Formula & Space group & Functional & Magnetization M [Bohr magnetons per atom] \\
\hline
KNa3Ca2Si2S8 & P2 & HSE06 hybrid DFT & 0.00 \\
2H-tungsten(IV) telluride & P6$_3$/mmc & HSE06 hybrid DFT & 0.00 \\